At the DFT-r2SCAN level, CaScO2 (R-3m) shows a root-mean-square Fermi velocity of 6.01 10⁵ m/s.

At the DFT-r2SCAN level, hexagonal Th5Ge3 (P63/mcm) shows a root-mean-square Fermi velocity of 3.93 10⁵ m/s.

According to DFT-r2SCAN, LiCu2Ga (Fm-3m) has a root-mean-square Fermi velocity of 11.93 10⁵ m/s.

At the DFT-r2SCAN level, tetragonal ReZr10Sb5 (I422) shows a root-mean-square Fermi velocity of 2.42 10⁵ m/s.

At the DFT-r2SCAN level, monoclinic Pt2NiTa (P21) shows a root-mean-square Fermi velocity of 2.97 10⁵ m/s.

According to DFT-r2SCAN, cubic Sc3MgO4 (Pm-3m) has a root-mean-square Fermi velocity of 7.06 10⁵ m/s.

According to DFT-r2SCAN, FeNi3H (Pm-3m) has a root-mean-square Fermi velocity of 4.53 10⁵ m/s and an excess of the majority spin's squared plasma frequency over the minority's of 10.5 eV².

According to DFT-r2SCAN, orthorhombic Co2NbLuGe4 (Immm) has a root-mean-square Fermi velocity of 3.19 10⁵ m/s and a ratio of the highest to the lowest plasma frequency of 1.33.